Simulation summary

Task: estimate the r2SCAN result for a Zn atom (bonded to 4 O; 3.76 Å from the defect) at an O vacancy (charge +2; the missing O was bonded to 1 Ga and 3 Zn; nearest metals Zn at 2.1 Å, Zn at 2.3 Å, Zn at 2.5 Å, Ga at 3.1 Å and Zn at 3.3 Å) in amorphous Ga-Zn oxide (Ga:Zn = 1:2) (remark: such values missed their lab check; a learned potential made the glass; includes a lasting rearrangement of the glass).
Answer: quadrupole coupling C_Q of ⁶⁷Zn -11.5 MHz and field-gradient asymmetry η 0.87

Task: estimate the LAK on r2SCAN geometries result for a Zn atom (bonded to 4 O; 3.68 Å from the defect) at interstitial H (charge -1; as H on metal; nearest metals Ga at 1.5 Å, Zn at 2.1 Å, Ga at 2.7 Å, Zn at 2.9 Å and Ga at 3.1 Å) in a-Ga-Zn-O (cation ratio Ga:Zn = 1:1) (remark: such values missed their lab check; a learned potential made the glass; usually not the lowest form at this charge; includes a lasting rearrangement of the glass).
Answer: quadrupole coupling C_Q of ⁶⁷Zn -19.1 MHz

Q: What does HSE06 on r2SCAN geometries give for a Zn atom (bonded to 4 O; 3.89 Å from the defect) at interstitial H (charge -1; as H on metal; nearest metals Zn at 1.8 Å, In at 1.9 Å, In at 2.3 Å, Zn at 2.8 Å and Zn at 3.2 Å) in a-In-Zn-O (cation ratio In:Zn = 1:2) (remark: such values missed their lab check; a learned potential made the glass; usually not the lowest form at this charge; includes a lasting rearrangement of the glass)?
A: The quadrupole coupling C_Q of ⁶⁷Zn is 28.6 MHz.

Task: estimate the r2SCAN result for a Zn atom (bonded to 4 O at 1.91 to 1.97 Å) in amorphous In-Ga-Zn oxide (In:Ga:Zn = 5:1:6) (defect-free, quenched sample 5) (remark: such values missed their lab check; a learned potential made the glass).
Answer: quadrupole coupling C_Q of ⁶⁷Zn 13.1 MHz and field-gradient asymmetry η 0.65